{"formula": "dissociation of adsorbed CH₃NCH₂ into adsorbed CH₃NCH and H on Ni(111)", "xc": "RPBE//rev-vdW-DF2", "remark": "not checked against measurements", "reaction energy at infinite separation of the adsorbed species [eV]": -0.37}
{"formula": "amorphous In-Ga oxide (In:Ga = 2:1)", "case": "hydroxyl's O at interstitial H (charge +1)", "xc": "r²SCAN with a full core hole", "remark": "such values missed their lab check; a learned potential made the glass; some sites include a lasting rearrangement of the glass", "averaged shift in the absorption threshold energy of the O K edge relative to the same atom without the defect, 11 sites bonded to 3 In [eV]": 1.99, "O K-edge XAS onset shift vs. the same atom without the defect (mean of the 3 sites with 1 In and 1 Ga nearest neighbors) [eV]": 1.64, "O K-edge XAS onset shift vs. the same atom without the defect (mean of the 7 sites with 1 In and 2 Ga nearest neighbors) [eV]": 1.73, "shift of the intensity-weighted mean energy of the oxygen K-edge absorption from the same atom's defect-free value, averaged across 33 sites [eV]": 0.90, "O K-edge XAS center-of-mass shift relative to the same atom with no defect (bottom of the range over 33 sites) [eV]": 0.30, "defect-induced shift of the O K-edge XAS centroid for the same atom (highest of 33 sites) [eV]": 1.42}
{"formula": "Cu(iPr-amd) adsorbed on Al-terminated θ-CuAl2(001) precovered with 2.7 CH3CH(CH2)CH3 per nm²", "case": "1.83 nm² cell, iPr-amd: N,N'-diisopropylacetamidinate", "xc": "rev-vdW-DF2", "remark": "the surface itself rearranges; the layer rearranges into a lower form than its reference; the search may have missed a lower arrangement of the layer", "net charge of the adsorbed species by Bader analysis [e]": -1.24, "work-function difference between the surface with and without the adsorbate [eV]": -0.40, "maximum harmonic vibrational wavenumber of the adsorbate [cm⁻¹]": 3140}
{"formula": "the aqueous cleavage of the Hf-O bond of HfF3-OHf(OH)3 (a cluster model of HfO2) by H3PO4", "case": "3 further explicit waters, etchant at 1 mol/L, a path on which the metal first binds the new group", "xc": "B3LYP-D4/C-PCM", "remark": "this method missed its lab check; the metal has fewer neighbors than in many solids, so may react far more easily than its film; the metal may hold too few waters; ωB97M-V's barriers on metals are below measured ones; forms with a further bridge, which can be much lower, were left out", "Gibbs free energy at 25 °C of the upper point relative to the lower point (points taken from the ωB97M-V barrier) [kJ mol⁻¹]": 44.4}
{"formula": "oxidation of the In–As bond in the InAs cluster model In(OH)₂(H₂O)-AsH₂ by Br₂ in aqueous solution", "case": "microsolvated by 3 additional H2O, etchant at 1 M, multistep oxidative route, not the lowest identified", "xc": "PBE0-D3(BJ)/SMD//B3LYP-D4", "remark": "this method missed its lab check; rough, as a constrained structure stands in for a saddle; the metal has fewer neighbors than in many solids, so may react far more easily than its film; the metal may hold too few waters; ωB97M-V's barriers on metals are below measured ones", "maximum Gibbs energy rise from the reactants or any minimum to a later transition state at 25 °C [kJ mol⁻¹]": 7.1}
{"formula": "adsorbed nitrogen atom on a ruthenium (0001) surface already bearing 2.5 acetylacetonate groups per square nanometer", "case": "1.59 nm² cell, acac: acetylacetonate", "xc": "rev-vdW-DF2", "net charge of the adsorbed species by Bader analysis [e]": -0.88, "work-function difference between the surface with and without the adsorbate [eV]": -0.10, "maximum harmonic vibrational wavenumber of the adsorbate [cm⁻¹]": 577}
{"formula": "a-InZnO (In:Zn = 1:5)", "case": "O atom (bonded to 4 Zn at 1.93 to 2.49 Å), pristine, quenched model 3", "xc": "r²SCAN with semicore states", "remark": "such values missed their lab check; a learned potential made the glass", "¹⁷O quadrupolar coupling constant C_Q [MHz]": 3.41}
{"formula": "a-SiO₂ with an areal fluorine density of 4.1×10¹⁴ cm⁻²", "case": "etch step (*O)2SiF2 + CF3(g) → (*O)SiF2• + *OCF3 (CF3• breaking the Si-O back bond, from the O side; once the site has reacted with 1 HF), Si site with initial d(Si–F) = 1.56, 1.57 Å and d(Si–O) = 1.60, 1.60 Å, 1.45 nm² supercell", "xc": "HSE06-D3(BJ)//r²SCAN+rVV10", "remark": "this method missed its lab check on barriers; a structure isn't fully relaxed; one patch of a glass that a learned potential made; one site of one small amorphous model; semilocal DFT tends to lower or remove radicals' barriers; the surface is metastable, as it has a lower form", "ΔETS (relative to the separated reactants) [eV]": 3.56}
{"formula": "a-InGaO (In:Ga = 1:2)", "case": "Ga atom (bonded to 4 O at 1.83 to 1.91 Å) (the higher in coupling of 2 such), pristine, quenched model 3", "xc": "LAK on r²SCAN geometries", "remark": "such values missed their lab check; a learned potential made the glass", "⁷¹Ga C_Q [MHz]": 24.8}
{"formula": "a-GaZnO (Ga:Zn = 1:2)", "case": "O atom (neighbours Ga at 1.94 Å (which has 4 O), Zn at 1.99 Å (4 O), Zn at 2.04 Å (3 O), Ga at 2.10 Å (5 O); 2.61 Å from the defect) at interstitial H (charge -1; as H on metal; nearest metals Zn at 1.6 Å, Zn at 1.7 Å, Ga at 2.5 Å, Zn at 2.9 Å and Zn at 2.9 Å)", "xc": "DFT (r2SCAN)", "remark": "not checked against measurements; a learned potential made the glass; usually not the lowest form at this charge; includes a lasting rearrangement of the glass; without the cell's charged background, about 0.2 eV higher per unit of positive charge; with the core hole its sign may differ", "initial-state ΔBE(O 1s) vs. the O mean in the defect-free film [eV]": 0.47, "O 1s binding energy shift in the initial-state approximation, relative to the same atom without the defect [eV]": 0.73}
{"formula": "cubic RuSi", "sg": "Pm3̄m, no. 221", "case": "Nb_Ru", "xc": "DFT (r2SCAN)", "Nb Bader charge [e]": 0.64, "magnetic moment on the Nb atom [μ_B]": 0, "relaxation volume ΔV_rel [Å^3]": 5.2, "d_min(Nb-Si) [angstrom]": 2.55, "d_min(Nb-Ru) [angstrom]": 3.00}
{"formula": "F-terminated β-Ga₂O₃(010) (11.6 F/nm²)", "case": "reaction Ga* + 3 F* + 2 THF(g) → Ga vacancy + GaF3(THF)2(g) at a top Ga atom (originally bonded to 3 F and 2 O), 1.37 nm² supercell", "xc": "rev-vdW-DF2//r²SCAN+rVV10", "remark": "not checked against measurements; the surface is metastable, as it has a lower form", "energy change of the overall reaction per etched atom [eV]": 1.99}
{"formula": "gaseous ZrCpCl", "case": "name: chloro(cyclopentadienyl)zirconium", "xc": "G0W0@ωB97X-D3(BJ)//ωB97X-D3(BJ)", "remark": "not checked against measurements", "ionisation energy of occupied level 1, counted from the highest, degenerate levels grouped [eV]": 6.4, "ionisation energy of occupied level 2, counted from the highest, degenerate levels grouped [eV]": 6.8, "ionisation energy of occupied level 3, counted from the highest, degenerate levels grouped [eV]": 9.6, "ionisation energy of occupied level 4, counted from the highest, degenerate levels grouped [eV]": 11.1, "ionisation energy of occupied level 5, counted from the highest, degenerate levels grouped [eV]": 11.6, "ionisation energy of occupied level 6, counted from the highest, degenerate levels grouped [eV]": 13.6}
{"formula": "a free-standing (-111) film of 6 cation layers cut from monoclinic (P21/c) ZrO2", "case": "with 2 H2O taken up on each face, doped with 1 La for Zr and 1 interstitial H per 44 Å² cell, dopants in the middle layers", "xc": "r²SCAN on r²SCAN+rVV10 geometries", "remark": "not checked against measurements; sensitive to the arrangement of H", "magnitude of the change in the vacuum-level step ΔE_vac due to doping [eV]": 0.36}
{"formula": "F-43m phase of BAs with Se-for-As substitution at 3.12% of the As positions (doping level 1.1×10²¹ cm⁻³)", "case": "periodic charge-neutral doping, pristine r2SCAN lattice constants, SOC not included", "xc": "LAK on r²SCAN geometries", "remark": "the same calculation in HSE06 missed its lab check", "calculated dopant-induced band-gap change ΔEg between host-derived band edges [eV]": -0.028}
{"formula": "hexagonal Si₃Ti₅", "sg": "P6₃/mcm, no. 193", "case": "Cᵢ, lowest-energy site, C coordinated by 6 Ti, C from CH₄ with H₂ released", "xc": "RPBE on rescaled r²SCAN geometries", "remark": "not checked against measurements", "heat of solution without zero-point correction [eV]": -0.36, "heat of solution with the ZPE correction calculated in r2SCAN [eV]": -0.91}
{"formula": "amorphous TiB₂ with one Ti atom replaced by Pd", "case": "mean value over the sites sampled", "xc": "DFT (r2SCAN)", "remark": "a learned potential made the glass", "net Bader charge of Pd [e]": -0.33, "Bader volume of Pd [Å^3]": 15.8, "local magnetic moment of Pd [μ_B]": 0, "shortest interatomic distance from Pd [angstrom]": 2.21}
{"formula": "Bi adatom on bare AlN(101̄0)", "xc": "rev-vdW-DF2", "remark": "the same calculation in r2SCAN+rVV10 missed its lab check on metal adatoms", "adsorption energy referenced to the isolated gas-phase atom (negative if bound) [eV]": -2.189}
{"formula": "first transition state in the aqueous cleavage of the Si-O bond of Si(OH)3-OAs(OH)2 (a cluster model of arsenic-doped oxide) by H2PO4⁻", "case": "3 further explicit waters, etchant at 1 mol/L, associative path; at this point: Si-O forms", "xc": "B3LYP-D4/C-PCM", "Si-O bond distance (bond to the leaving group) [angstrom]": 1.669, "imag. freq. (abs. value) [cm⁻¹]": 90, "forming Si–O bond distance [angstrom]": 2.088, "angle of the bond being formed to the leaving-group bond [degrees]": 84}
{"formula": "monoclinic HfO₂", "sg": "P2₁/c, no. 14", "case": "(Y_Hf + V_O) complex, O site, CN = 3 (Hf), d_avg = 2.08 Å, M = 0 μB (q = -1), 1 μB (q = -2)", "xc": "hybrid DFT (HSE06)", "remark": "the pair isn't bound at some charges; from an extrapolated curve; such values missed their lab check", "relaxation energy in charge state -2, from the equilibrium geometry of charge state -1 [eV]": 0.71, "electron–phonon coupling strength (Huang–Rhys factor) in charge state -2, from the geometry of charge state -1": 17}
{"formula": "HfO₄Zr", "sg": "Pc, no. 7", "case": "(Si_Hf + V_O) complex, O site, 2 Hf + 1 Zr neighbours at a mean 2.11 Å, net moment 0 μB at charge +2 and 1 μB at charge +1", "xc": "DFT (r2SCAN)", "remark": "one charge is never the lowest (negative U)", "configuration coordinate displacement ΔQ for the +2/+1 transition [amu^½ Å]": 3.47, "maximum displacement of any atom between the q = +2 and q = +1 geometries [angstrom]": 0.22}
{"formula": "a-InGaZnO (In:Ga:Zn = 1:3:2)", "case": "O atom (bonded to 1 Ga and 3 Zn; 3.96 Å from the defect) at an O vacancy (charge +2; the missing O was bonded to 2 Ga and 1 Zn; nearest metals Ga at 1.9 Å, Zn at 2.6 Å, Ga at 2.6 Å, Ga at 3.3 Å and Zn at 3.4 Å)", "xc": "DFT (r2SCAN)", "remark": "such values missed their lab check; a learned potential made the glass", "¹⁷O quadrupolar coupling constant C_Q [MHz]": 3.78, "EFG tensor asymmetry": 0.39}
{"formula": "a-InGaZnO (In:Ga:Zn = 2:3:1)", "case": "O atom (neighbours Ga at 1.90 Å (which has 5 O), In at 2.16 Å (5 O), In at 2.17 Å (6 O); 3.92 Å from the defect) at an O vacancy (charge 0; the missing O was bonded to 1 In and 2 Ga; nearest metals Ga at 1.4 Å, Ga at 1.7 Å, In at 2.3 Å, Ga at 3.5 Å and Zn at 3.6 Å), broadening of 1 eV, energy axis shifted so the ZnO peak matches experiment", "xc": "r²SCAN with a full core hole", "remark": "such values missed their lab check; a learned potential made the glass", "O K-edge onset energy (σ = 0.25 Mb) [eV]": 531.90, "center of mass of the O K-edge XAS spectrum between 528 and 548 eV [eV]": 538.25, "position of the 1st of 3 absorption peaks at the O K edge [eV]": 533.7, "photon energy of O K-edge absorption peak 2 of 3 [eV]": 537.5, "energy of the 3rd of 3 absorption maxima at the oxygen K edge [eV]": 541.9}
{"formula": "Pt(111), with a quarter layer of O in fcc hollows (2×2)", "case": "C atom (in C2H3O; bonded to 3 H and C) of reacted acetic acid (split into C2H3O (on O and Pt) and OH (on Pt)), coverage 0.94 per nm²", "xc": "RPBE ΔSCF on r²SCAN+rVV10 geometries", "remark": "other products may be lower", "EB(C 1s) (EF = 0, calibrated to one experimental line) [eV]": 284.46}